DFT results

N4 Th1 Zr2 in Pnma, No. 62 by r2SCAN → formation enthalpy -1.82 eV atom⁻¹
O12 Si5 Zn2 in P2, No. 3 by r2SCAN → formation enthalpy -2.69 eV atom⁻¹
K2 Mg1 Se2 Si1 Te2 in P4̄2₁m, No. 113 by r2SCAN+rVV10 → formation enthalpy -1.03 eV atom⁻¹
N1 Sr2 in R3̄m, No. 166 by r2SCAN → formation enthalpy -0.68 eV atom⁻¹